formula & space group & method & hole eff. mass (directional harmonic avg.) [m_0] \\
\hline
Cs2HgTeS & Pmc21 & PBE+D3(BJ) & 1.132 \\